First-principles data

[r²SCAN+rVV10] bare Ru(0001), benzotriazole adsorbed, 1.01 nm² cell: nearest-neighbor distance from the molecule's N to surface Ru = 2.11 Å, nearest-neighbor distance from the molecule's C to surface Ru = 2.19 Å, adsorption-induced strain of the molecule's most stretched N–N bond = 10 %, net molecular charge in the adsorbed state (Bader partitioning) = -0.93 e
[B3LYP-D4/C-PCM] transition state in the aqueous cleavage of the Y-O bond of Y(OH)2(H2O)-OSi(OH)3 (a cluster model of a silicate of Y) by water, 3 further explicit waters, in pure water, hydrolysis; at this point: Y-O breaks: Y–O distance to the leaving group = 3.160 Å, imaginary frequency magnitude = 72 cm⁻¹
[PBEsol ΔSCF on r²SCAN+rVV10 geometries] bare amorphous InGaZnO4, surface Zn atom (bonded to 3 O, and to C and Zn of the adsorbate; 1.5 Å below the adsorbate-free surface's top heavy atom) beside intact adsorbed ZnMe2, coverage 0.86 per nm² (remark: its lab check passed, but had no case like this; one small patch, and a learned potential made the glass; its calibration, in a metal, may not carry over; at best metastable, as a reacted form is lower): Zn 2p3/2 core-level binding energy (CLBE, from the surface's pre-adsorption vacuum level, aligned to one measured peak) = 1027.36 eV
[r²SCAN+rVV10//rev-vdW-DF2] MoH(NH2)Cp2 adsorbed on Mo/N-terminated β-Mo2N(001) (remark: the same calculation in rev-vdW-DF2 missed its lab check; some starts fell apart, so it may be short-lived): E_form using solid Mo and CH₄, NH₃ and H₂ gases as references = 8.66 eV
[RPBE ΔSCF on r²SCAN+rVV10 geometries] bare C54-TiSi2(001), Cl atom (bonded to Ti of the surface; one of 2 alike) of reacted SiH2Cl2 (split into SiH2 (on Si and Ti) and 2 × Cl (on Ti)), coverage 0.64 per nm² (remark: its lab check passed, but had no case like this; the thin slab distorts; the surface is metastable, as it has a lower form; other products may be lower): Cl 2p3/2 core-level binding energy relative to E_F (calibrated against one experimental peak) = 198.02 eV
[rev-vdW-DF2] the reaction N(CH3)2* + HI* → HN(CH3)2* + I* on Mo(110) (remark: this method missed its lab check; probably too high; no saddle, as the path falls straight to the products): activation energy along the proposed path, from separately adsorbed reactants = 0.63 eV
[rev-vdW-DF2] bare m-HfO₂(001) surface, ordered monolayer of the phosphonic acid C4H11O3P (R-PO(OH)2 → RPO3H* + H*, R = butyl, H* on a surface anion), 2.53 molecules per nm², 2 per cell (remark: this kind of calculation missed its lab check; such changes were mostly too negative; protons moved, so the layer isn't quite the equation's product; includes a rearrangement of the surface): work function shift relative to the uncoated surface, from the vacuum potential step in the absence of band bending = -2.19 eV
[HSE06] CuAu-I GaAlAs₂, Ag(Ga) center, an ordered alloy: luminescence band width at 300 K for capture of an electron by the defect with charge -1 = 0.21 eV
[collision-limit rate theory on PW6B95-D3(BJ)//ωB97X-D3(BJ)] the gas-phase ligand exchange InCp + AlH3 → InH + AlH2Cp (remark: not checked against measurements; no saddle was found, and the real rate may be far lower; one step's saddle wasn't found in DFT): decadic logarithm of an upper limit on the reaction rate constant in cm³ per molecule per second at 100 °C in the high-pressure limit = -19.6, decadic logarithm of an upper limit on the reaction rate constant in cm³ per molecule per second at 200 °C in the high-pressure limit = -17.3, decadic logarithm of an upper limit on the reaction rate constant in cm³ per molecule per second at 300 °C in the high-pressure limit = -15.8, decadic logarithm of an upper limit on the reaction rate constant in cm³ per molecule per second at 400 °C in the high-pressure limit = -14.7
[optB88-vdW//r²SCAN+rVV10] clean TiN(100), reaction Mo(PhEt)2 → C16H19Mo* + H* (by C-H scission, on the surface's metal atoms; Mo(PhEt)2 = bis(ethylbenzene)molybdenum) at a full inhibitor layer of trimethoxy(propyl)silane (bound by Si(nPr)(OMe)3 → SiC5H13O2* + CH3O*; 1.7 per nm²), 1.78 nm² cell (remark: not checked against measurements; an unconfirmed saddle): E_TS relative to the separated reactants = 1.38 eV, activation barrier from the adsorbed state = 2.23 eV, change in transition-state energy on inhibition, inhibited minus uninhibited, most favourable site on each surface = 1.49 eV
[HSE06] alpha-Al2O3 in R-3c, N on O's site next to a vacancy of Al, charge -1, spin 1/2, about C1 symmetry, nucleus: O with 1 N at 1.42 Å and 2 Al at 1.92 to 2.00 Å, 1.42 Å from the atom with the most spin: ¹⁷O principal hyperfine coupling constant (smallest in magnitude) = 4.91 MHz, ¹⁷O principal hyperfine coupling constant (middle by magnitude) = 8.69 MHz, principal component of A(¹⁷O) with the largest absolute value = -45.3 MHz, core contribution to the ¹⁷O Fermi contact term = 11.2 MHz
[HSE06] Mo_S–V_S complex with the vacancy across the layer in free-standing monolayer 2H-MoS₂ (remark: not checked against measurements): binding energy of the complex (positive means attraction) for neutral defects = -0.12 eV